DFT results

r2SCAN meta-GGA run on Ca-Mg-Cu compound CaMgCu (P-62m, hexagonal), (10-10) facet, 13.0 Å thick film finished: theoretical band gap = 0.00 eV
r²SCAN+SOC run on Sc-Hf-Zn compound ScHf4Zn5 (P4/mmm, tetragonal) finished: theoretical band gap = 0.00 eV
DFT (PBEsol) run on Mn-Fe-Co compound MnFe3Co (Imm2, orthorhombic), (100) facet, 6.0 Å thick film (remark: doubtful) finished: theoretical band gap = 0.00 eV
HSE06 hybrid DFT run on ClLuMoO4(001) surface (P-1, triclinic), 13.0 Å thick film finished: theoretical band gap = 3.79 eV
r2SCAN meta-GGA run on PdPt2F9 (palladium platinum fluoride) (P321, trigonal) finished: theoretical band gap = 0.00 eV
r2SCAN meta-GGA run on MgY2S3 (P-3m1), (11-20) surface, 7.6 Å film finished: theoretical band gap = 0.00 eV
r²SCAN+SOC run on In5Te2SeS2 (R-3m), (11-20) surface, 4.1 Å film finished: theoretical band gap = 0.00 eV
DFT (PBEsol) run on Mn2Fe2PdNi5 (Pmmm) finished: theoretical band gap = 0.00 eV
DFT-LDA run on CSY2(11-20) surface (P63/mmc, hexagonal), 7.3 Å thick film finished: theoretical band gap = 0.86 eV
evGW0@r²SCAN run on IrAsTe, (010) film, about 12 Å thick finished: theoretical band gap = 1.22 eV
HISS run on NiIr2Si2 (C2/m) finished: theoretical band gap = 0.00 eV
DFT (PBEsol) run on AsB3NP(010) surface (Cm, monoclinic), 5.9 Å thick film finished: theoretical band gap = 1.30 eV
HSE06 hybrid DFT run on PbTe2 (lead telluride) (I4/mcm, tetragonal), (100) facet, 6.9 Å thick film (remark: doubtful) finished: theoretical band gap = 0.20 eV
r2SCAN meta-GGA run on Al4InPSb4(100) surface (I-4, tetragonal), 19.2 Å thick film finished: theoretical band gap = 0.81 eV
sX-LDA run on MgCdSe2 (Cm) finished: theoretical band gap = 2.09 eV
r2SCAN meta-GGA run on Ru-Ni compound Ru3Ni (P-6m2, hexagonal), (11-20) facet, 8.0 Å thick film finished: theoretical band gap = 0.00 eV